cubic diamond (C), pair made of an O substitutional and an O substitutional, charge -1, Cs but nearly C2h symmetry, atom: the defect's O with the shorter distance to its nearest C, with 2 C as neighbours by r2SCAN -> highest local vibrational mode (LVM) frequency with only this atom allowed to move 931 cm^-1, ν̃_E (intermediate-stiffness axis, all other atoms fixed) 767 cm^-1, ν̃_E (softest axis, all other atoms fixed) 402 cm^-1
wurtzite GaN (space group P63mc), N on Ga's site, charge +3, Cs symmetry, atom: the defect's N, with 3 N as neighbours by r2SCAN -> highest local vibrational mode (LVM) frequency with only this atom allowed to move 948 cm^-1, ν̃_E (intermediate-stiffness axis, all other atoms fixed) 802 cm^-1, ν̃_E (softest axis, all other atoms fixed) 645 cm^-1
4H-SiC, pair made of N substituting for C and P substituting for Si, 4H polytype, charge 0, Cs symmetry, atom: the defect's P, with 3 C and 3 Si as neighbours by r2SCAN -> highest local vibrational mode (LVM) frequency with only this atom allowed to move 543 cm^-1, ν̃_E (intermediate-stiffness axis, all other atoms fixed) 541 cm^-1, ν̃_E (softest axis, all other atoms fixed) 305 cm^-1
Si2N2O (space group Cmc21), P on Si's site next to P on Si's site, charge 0, C1 symmetry, atom: the defect's P, with 3 N and 1 O as neighbours by r2SCAN -> highest local vibrational mode (LVM) frequency with only this atom allowed to move 793 cm^-1, ν̃_E (intermediate-stiffness axis, all other atoms fixed) 634 cm^-1, ν̃_E (softest axis, all other atoms fixed) 595 cm^-1